formula	space group	case	method	remark	result
InGa5P6	R3	-	revM11	-	calculated minimum direct band gap 6.300 eV
Pb2Zn2S3Te	P3m1	-	MACE-MPA-0 (machine-learned potential)	-	heat of formation -0.45 eV/atom
Ba2SrO3	P-3m1	-	DFT-LDA	-	elastic stiffness coefficient c13 64.83 GPa; elastic stiffness coefficient c33 148.9 GPa; elastic stiffness coefficient c44 52.73 GPa; Voigt-Reuss-Hill Poisson ratio ν_VRH 0.283; polycrystalline longitudinal sound velocity 5.033 km s⁻¹; polycrystalline shear wave velocity 2.768 km s⁻¹
Mg2NBr	R-3m	-	PET-OMat-S+D3(BJ) (machine-learned potential)	-	mean atomic volume 14.9 Å3/atom
VWRhNi	Pmmm	-	HSE12	without LO-TO splitting	maximum zone-center phonon frequency (no LO-TO splitting) 281 cm-1
CaMo2O4	I4_1/amd	-	DFT (PBEsol)	-	shear modulus (VRH average) 43.24 GPa; Young's modulus (Voigt–Reuss–Hill average) 118.8 GPa; maximum local spin moment 1.113 μ_B; Voigt-Reuss-Hill Poisson ratio ν_VRH 0.374; polycrystalline longitudinal sound velocity 5.885 km s⁻¹; polycrystalline shear wave velocity 2.644 km s⁻¹
Fe9Ge	C2/m	at 20 GPa	DFT (PBEsol)	-	lowest zone-centre optic mode frequency (negative when imaginary) 157.9 cm-1
SrPtO3	Imma	-	DFT (PBEsol)	without LO-TO splitting	maximum zone-center phonon frequency (no LO-TO splitting) 616 cm-1
AgGaO2	I-42d	-	DFT (PBEsol)	-	density of states N(E) averaged over approximately EF ± 0.2 eV 0.269 states/eV per atom
Zr6CuIn	Pm-3	-	r2SCAN+SOC	-	mean atomic volume 21.2 Å3/atom
CuPt-ordered In0.5Al0.5P	-	at 1.5 GPa	GFN1-xTB (tight binding)	-	mean atomic volume 23.3 Å3/atom
Cd2Sn2AsSb3	C2	-1.5% uniaxial strain along [100]	r2SCAN meta-GGA	-	mean atomic volume 33.0 Å3/atom
WMo2Se2Te4	P3m1	-1% biaxial strain in the (0001) plane	rVV10	-	mean atomic volume 25.0 Å3/atom
ordered CdBr0.5Cl2.5	C2	-	DFT (PBEsol)	-	average bond length from Br to its 2 closest atoms 2.398 Å; average bond length from Cl to its 2 closest atoms 2.455 Å
MgZn2Ge3As6	C2	-	HSEsol	doubtful	calculated minimum direct band gap 0.218 eV
Cs2SrCd2S4	C2/m	-	PBEsol0	-	calculated VBM–CBM gap 3.51 eV
InAl2N3	I-4m2	+1% biaxial strain in the (001) plane	DFT (PBEsol)	-	static k value 10.2
Hf2ZrPt3Ni3Zn3	Imm2	-	PET-OMat-S (machine-learned potential)	-	mean atomic volume 15.5 Å3/atom
In2Ga2AlSb5	R3m	-	CAM-B3LYP+SOC	-	calculated minimum direct band gap 2.182 eV
Nb3Al5	Cmmm	-	WC	-	density of states N(E) averaged over approximately EF ± 0.2 eV 0.492 states/eV per atom
CsK2I3	P-3m1	-	DFT-LDA	-	θD^el 128.0 K
Y2In2GaN5	R-3m	-2.25% biaxial strain in the (10-10) plane, other dimensions held	HSE06 hybrid DFT	-	mean nearest-neighbor separation 2.267 Å; smallest first-neighbour distance of nitrogen 2.182 Å; longest center-to-vertex distance in the N coordination polyhedron 2.340 Å
GaAl3Sb3As	Pmm2	-	r2SCAN+D4	-	hole effective mass mh* harmonically averaged over directions 0.182 m₀; maximum phonon frequency at Γ (simulation cell) 351.6 cm-1; formation energy referenced to the Pmm2 phases of GaAl3As4 and GaAl3Sb4 30.13 meV/atom
V7Ge	Pm-3	-	OFR2	-	heat of formation -0.19 eV/atom